We ran SCAN on ZnCdGe2O6 in R3, no. 146 (remark: doubtful: it includes the strain energy of another functional's geometry) and found that its ZnGeO3–CdGeO3 mixing energy (R3c endmembers as reference) is 25.36 meV per atom.